Q: What does DFT (r2SCAN) give for Zr substituting for Al at the Σ9 (221)[1-10] symmetric tilt grain boundary in CsCl-type NiAl (X_Al substitutional at the GB, distance to GB plane 2.7 Å, one X atom per 0.74 nm²) (remark: not checked against measurements)?
A: The E$_{seg}$ relative to a substitutional site in bulk NiAl (negative if bound) is -1.17 eV.